First-principles data

F on O's site next to W on Hf's site in HfZrO4 (Pc) (polar orthorhombic phase, Hf and Zr in alternate (001) planes, charge 0, spin 3/2, on the O site with 2 Hf and 1 Zr at a mean 2.11 Å, about C1 symmetry, nucleus: O with 1 Hf at 2.04 Å and 2 Zr at 2.04 to 2.15 Å, 2.8 Å from the atom with the most spin) was studied in HSE06, where its isotropic hyperfine parameter a for ¹⁷O equals -10.2 MHz, its uniaxial hyperfine constant b of the oxygen-17 nucleus (A∥ = a + 2b) equals -1.07 MHz, its eQV_zz/h at the ¹⁷O nucleus equals -0.90 MHz, its η_EFG equals 0.76, its site spin magnetisation (Voronoi-cell integration) equals 0.041 electrons and its PAW-sphere s spin population of the atom equals 0.003 electrons.

The Ti_Hf-Si_Hf complex in hafnon (hafnium silicate) (charge +1, spin 1/2, about C1 symmetry, nucleus: Ti with 7 O at 1.88 to 2.17 Å, part of the defect, 5.41 Å from the atom with the most spin) was studied in PBEsol on HSE06 geometries, where its site spin magnetisation (Voronoi-cell integration) equals -0.001 electrons.

Within ωB97M-V/SMD//B3LYP-D4 with 12 explicit outer waters, [Co(H2O)6]³⁺ + C6H4N3⁻ ⇌ [Co(C6H5N3)(OH)(H2O)4]²⁺ + H2O in water (ligand, in any protonation state: benzotriazole) (remark: this method missed its lab check; the method's mean absolute error on like measurements is 2.5 log units) is found to have a base-10 logarithm of the binding constant K at 25 °C of 10.4 and a standard molar Gibbs energy of reaction at 25 °C of -59.5 kJ/mol.

Within r2SCAN+rVV10, the band of the Si-O stretch of OH bonded to Si (one mode per cell) at the reacting site after the step O-HfCl3* + H2S → O-HfCl2(SH)* + HCl (earlier: HfCl4 binds at O-H and loses Cl as HCl) on (101)-oriented alpha-cristobalite SiO2 with 4.9 Q3 Si-OH surface sites per nm² (cell covering 1.6 square nanometres) (remark: not checked against measurements; the product may have lower forms) is found to have an I_IR per cell (E ⊥ surface) of 53 km/mol.

HCOOH adsorbed on the clean InP(110) surface (molecular adsorption, coverage 0.68 nm⁻²) was studied in RPBE-D3//r2SCAN+rVV10 (remark: the same calculation in r2SCAN+rVV10 missed its lab check), where its adsorption energy, defined as E(adsorbate/surface) − E(surface) − E(free adsorbate) equals -0.66 eV.

The band of the Si-H stretch of SiH bonded to three Si (2 modes per cell) at the reacting site before the step O-H* + O-MoO2Cl* → (O)2MoO2* + HCl (earlier: MoO2Cl2 binds at O-H and loses Cl as HCl) on OH/H-terminated Si(100)-(2×1) (one of each per dimer, all OH on the same side of the dimer row) (cell covering 1.2 square nanometres) was studied in rev-vdW-DF2, where its intensity-weighted mean harmonic frequency equals 2087 1/cm.

An O atom (bonded to 2 In and 2 Zn at 1.97 to 2.23 Å) in amorphous indium-zinc oxide (2:1 In:Zn) (pristine, quenched model 6) was studied in HSE06 on r2SCAN geometries (remark: such values missed their lab check; a learned potential made the glass), where its ¹⁷O quadrupolar coupling constant C_Q equals 2.03 MHz.

aluminum arsenide (AlAs) (F-43m, cubic) ((110) biaxial tension, equal in-plane strains, zero out-of-plane normal stress) was studied in PBEsol (remark: not checked against measurements), where its theoretical biaxial strength at the first true-stress peak equals 13.5 GPa and its biaxial ε_eng at σ_peak equals 18 %.

Within r2SCAN ΔSCF, an O atom (bonded to 2 Ti at 2.22 to 2.26 Å, 2 Hf at 2.26 Å and 1 La at 2.44 Å; bonded to the added La; 1.6 Å into the orthorhombic Hf0.5Zr0.5O2 from the electrode's outer plane that the polarization points towards) at La on Ti's site (0.3 Å outside the electrode's outer plane that the polarization points towards) in a stack of orthorhombic Hf0.5Zr0.5O2 thin film between (111)-oriented TiN electrodes, with 5.6 additional oxygen atoms per square nanometer (remark: atoms' shifts narrowly missed their lab check; one small model of the interface; the oxide has a head-to-head domain wall; the oxide's binding energies are probably too high) is found to have a Fermi-level-referenced O 1s binding energy (calibrated with one measured line) of 531.08 eV.

Within LDA, wurtzite AlN with P on 2.08% of the anion sites (stress-free, Al48PN47 cell, lowest unconstrained path found for polarization reversal in 48 formula units) (remark: not checked against measurements) is found to have an activation barrier for ferroelectric switching of 90.7 meV per formula unit.

iridium cluster (n = 4) on a bare monoclinic-phase ZrO2(-111) substrate (most stable configuration found, no reaction with the surface) was studied in PBEsol (remark: the same calculation in r2SCAN+rVV10 missed its lab check; rests on an intact structure that is metastable against reacting with the surface), where its binding energy per atom relative to isolated adatoms (positive = bound) equals 1.91 eV, its binding energy of one atom to the rest of the adsorbed cluster, relative to an isolated adatom (positive if bound) equals 2.69 eV and its binding energy relative to separate adsorbed clusters of 2 and 2 atoms (positive if bound) equals 3.32 eV.

Hf on Al's site next to interstitial N in wurtzite AlN (P63mc) (charge +1, spin 1/2, about C1 symmetry, nucleus: Al with 4 N at 1.86 to 1.89 Å, 5.21 Å from the atom with the most spin) was studied in PBEsol on HSE06 geometries (remark: the isotropic part lacks core polarization), where its ²⁷Al Fermi contact coupling A_iso equals 8.18 MHz and its ²⁷Al dipolar hyperfine coupling b (A_∥ = a_iso + 2b) equals 1.16 MHz.

A Zn atom (bonded to 4 O; 3.21 Å from the defect) at interstitial H (charge -1; as H on metal; nearest metals Zn at 1.7 Å, Zn at 1.7 Å, Zn at 2.9 Å, Zn at 3.1 Å and Zn at 3.2 Å) in amorphous In-Zn oxide (In:Zn = 1:5) was studied in r²SCAN (remark: not checked against measurements; a learned potential made the glass; usually not the lowest form at this charge; without the cell's charged background, about 0.2 eV higher per unit of positive charge; with the core hole its sign may differ), where its Zn 1s XPS binding energy shift (initial-state approximation) referenced to the mean of all Zn sites in the defect-free film equals 0.01 eV and its initial-state zinc 1s core-electron binding energy minus that of the same atom without the defect equals 0.07 eV.

the protonolysis reaction InCl2I(g) + HI(g) → InClI2(g) + HCl(g) was studied in transition-state theory with Eckart tunneling on ωB97M-V//ωB97X-D3(BJ) (remark: this method missed its lab check on rates; overstated, as the saddle lies below the reactants), where its log10 of the per-collision reaction probability at 100 °C in the high-pressure limit equals -3.0, its log10 of the per-collision reaction probability at 200 °C in the high-pressure limit equals -3.2, its log10 of the per-collision reaction probability at 300 °C in the high-pressure limit equals -3.3 and its log10 of the per-collision reaction probability at 400 °C in the high-pressure limit equals -3.3.

The point defect Li_C in cubic diamond (carbon) (total magnetic moment 2 μB for q = -1 and 1 μB for q = -2) was studied in r²SCAN (remark: such energies were too low in their lab check), where its vertical PL energy, conduction band electron captured by the defect at q = -1 equals 1.35 eV, its E_opt (vertical), electron photoionization to the conduction band from charge -2 equals 1.67 eV, its photon energy of vertical emission on hole capture at charge -2, if radiative equals 2.69 eV and its Franck-Condon photoionization energy for hole release from charge -1 equals 3.00 eV.

the aqueous reaction H2O + H16GeOSi9 (SMILES O[Si]12[SiH2][SiH]3[SiH2][SiH]([SiH2][SiH]([SiH2]3)[GeH2]1)[SiH2]2) → H18GeO2Si9 (SMILES O[Si]1(O)[SiH2][SiH]2[SiH2][SiH]([GeH3])[SiH2][SiH]([SiH2]2)[SiH2]1) (undissociated molecules at 1 mol/L in pure water, no explicit solvent) was studied in PBE0-D3(BJ)/SMD//B3LYP-D4 (remark: checked against only a few measurements), where its reaction free energy at 25 °C equals -22.6 kJ/mol.